Calculated properties

rVV10 predicts that rhombohedral Al4GaSb5 (space group R3m) (remark: doubtful: it includes the strain energy of another functional's geometry) has a ΔHf of -0.15 eV atom⁻¹.
WC predicts that orthorhombic CdO4SnZn (space group Imma) has a ΔHf of -1.44 eV atom⁻¹.
DFT-PBEsol gives tetragonal potassium tetrafluorogallate (space group I-4m2) a ΔHf of -2.71 eV atom⁻¹.
SevenNet-0 (machine-learned potential) predicts that trigonal GeIn6N8Zn (space group P3m1) has a ΔHf of 0.02 eV atom⁻¹.
DFT-PBE predicts that cubic BRe2V3 (space group P4_132) has a ΔHf of -0.16 eV atom⁻¹.
DFT-PBE gives CaSrTi2O6 (space group P4mm) (remark: doubtful: it includes the strain energy of another functional's geometry) a ΔHf of -3.08 eV atom⁻¹.
DFT-PBEsol gives trigonal CdMn2O6Si (space group P-3m1) (remark: not the ground state) a ΔHf of -1.53 eV atom⁻¹.
SCAN gives monoclinic Ga4SSeTe2 (space group Pm) (remark: doubtful: it includes the strain energy of another functional's geometry) a ΔHf of -0.48 eV atom⁻¹.